Calculated properties

crystal, space group, case, theory, remark, result, experiment
L10 PtV, -, -, PBEsol, -, DOS near EF (about ±0.2 eV) 0.685 states/eV per atom; average vF 4.619 10⁵ m/s, -
Na₂SiN₂, No. 12, on the lattice of Na2CN2, r2SCAN, without LO-TO splitting, highest-frequency Γ mode without LO–TO splitting 1389 cm⁻¹, -
CsCl-type VFe, -, -1% biaxial strain in the (001) plane, r2SCAN, doubtful, DOS near EF (about ±0.2 eV) 0.894 states/eV per atom; average vF 3.709 10⁵ m/s; spin polarization around the Fermi energy 24.91 %; largest local magnetic moment (spin contribution) 2.415 Bohr magnetons; strain energy 2.141 meV atom⁻¹; average in-plane stress (tensile positive) -2.334 GPa, "unstrained VFe (Pm-3m): ordered moment 0.91 μB (for Fe, ordered alloy, average Fe moment)"
ScGe₂ (scandium digermanide), No. 63, +1% biaxial strain in the (001) plane, PBEsol, -, volume per atom 18.0 A^3/atom, -
TiTaSi₂, No. 31, on the lattice of ZrTiSi2, rMS-RPBEl, -, DOS near EF (about ±0.2 eV) 0.546 states/eV per atom, -
Sc₂Sr₂Si₂O, No. 139, -, SevenNet-l3i5 (machine-learned potential), without LO-TO splitting, highest-frequency Γ mode without LO–TO splitting 306 cm⁻¹, -
TiZrHfBa₃O₉, No. 156, -1% biaxial strain in the (0001) plane, r2SCAN, -, strain energy 3.073 meV atom⁻¹; average in-plane stress (tensile positive) -3.560 GPa, -
CsRb3Br3I, Amm2, -, PBEsol, -, Hill shear modulus 6.08 GPa; polycrystalline Young's modulus (Hill) 15.71 GPa; maximum phonon frequency at Γ (simulation cell) 92.81 cm⁻¹; Rb₄Br₃I–Cs₄Br₃I mixing energy (Cmmm endmembers as reference) 5.120 meV atom⁻¹; Poisson's ratio (Hill) 0.292; longitudinal sound speed in the polycrystalline material 2.409 km/s, -
SnCd₄SSe₄, No. 160, on the lattice of Pb4SnSSe4, PBEsol, -, minimum optical phonon frequency ω_min at the Γ point (imaginary modes negative) -40.21 cm⁻¹, -
In₂Ge₂ScGaS₆, No. 5, -, PBEsol, -, volume per atom 20.7 A^3/atom, -
InNbTa, No. 107, -, r2SCAN, doubtful, c-axis Drude plasma frequency 2.443 eV, -
GaAl6Sb7, R3m, -, LDA, -, volume per atom 28.3 A^3/atom, -
PbIn₂CaIBr₅, No. 1, -, HSE06, -, formation enthalpy -1.24 eV atom⁻¹, -
TaSi, No. 62, -, r2SCAN+rVV10, -, DOS near EF (about ±0.2 eV) 0.465 states/eV per atom, -
PtAgZn6, P-6m2, -, MS0, -, DOS near EF (about ±0.2 eV) 0.281 states/eV per atom, -
AuInSn, P63mc, -, r2SCAN, -, 300 K lattice-scattering resistivity in the basal plane 23.14 micro-ohm cm; phonon-limited resistivity along the c axis at 300 K 31.50 micro-ohm cm; λe-ph 1.097; electron mean free path λ (300 K) 4.323 nm, -